| Formula | System | Method | Remark | E(0/-1) − Ev, m-HfO2 [eV] |
|---|---|---|---|---|
| H interstitial near the m-HfO2(001)/a-SiO2 interface | 6.3 Å deep in the amorphous SiO2 measured from interface #1, number of bonds: 1 to O for charge +1 e, 1 to Si for charge -1 e | DFT-r2SCAN | one site in one model; a metastable level in HSE06; its depth differs with its charge; the same calculation in HSE06 missed its lab check | 2.51 |